Simulation summary

SevenNet-0 (machine-learned potential) run on CeIrAlH2 (P6_3/mmc), nitrogen replacing hydrogen (N_H), 1 in 12 finished: substitution energy E_sub = -0.64 eV
PET-OMAD-S (machine-learned potential) run on La2C2N4O (C2/c), strontium replacing lanthanum (Sr_La), 1 in 8 finished: substitution energy E_sub = 0.28 eV
r²SCAN run on Hf2Ti2CN3 (P4/mmm), boron replacing carbon (B_C), 1 in 4 finished: substitution energy E_sub = 0.74 eV
r²SCAN run on Sr2Pt3AgGe4 (C222), aluminum replacing germanium (Al_Ge) (site 3 of 3), 1 in 12 finished: substitution energy E_sub = -0.24 eV